DFT results

* NiBi2 (space group C2/m): r²SCAN+rVV10 formation energy 0.00 eV per atom